In experiments on Bi2Te3 (R-3m), the thermal conductivity is 1.5 W/(m K) (in the basal plane, 300 K, lattice part) and the thermal conductivity is 1.29 W/(m K) (single crystal, along c). We ran r2SCAN+rVV10 on bismuth telluride [R-3m] and found that its lattice thermal conductivity along a at 300 K by the Boltzmann equation in r2SCAN is 2.21 W/(m K), its lattice thermal conductivity along b at 300 K by the Boltzmann equation in r2SCAN is 2.21 W/(m K), its lattice thermal conductivity along c at 300 K by the Boltzmann equation in r2SCAN is 0.75 W/(m K), its free path beyond which half of the heat is carried at 300 K by the Boltzmann equation in r2SCAN is 24.0 nm, its mean lattice thermal conductivity with one isotope of each element at 300 K by the Boltzmann equation in r2SCAN is 1.73 W/(m K) and its share of the heat-carrying phonons' scattering that is by four-phonon collisions at 300 K by the Boltzmann equation in r2SCAN is 8.9 %. When hexagonal GaInO3 is calculated with r2SCAN with the gap of HSE06, with independent particles, the highest principal refractive index at 1550 nm is 1.95.